compound  symmetry  case  functional  mean atomic volume [Å^3/atom]
InB2As3  I-4m2  -  DFT (PBEsol)  17.6
NaZnSeH  R-3m  +1.5% biaxial strain in the (11-20) plane  DFT (r2SCAN)  18.7
Nb-Fe-Mn compound Nb2FeMn  Fm-3m  -  MACE-MPA-0 (machine-learned potential)  14.5
InGaNAs  Pm  -  DFT (PBEsol)  18.8
NaKCd2As2  P4mm  -  DFT (PBEsol)  25.3
Sc-Mo compound ScMo5  C2/m  -  DFT (r2SCAN)  16.2
SnHg4Se2Te3  Cm  -  DFT (r2SCAN)  30.2
CoN  F-43m  at 6 GPa  rSCAN  9.2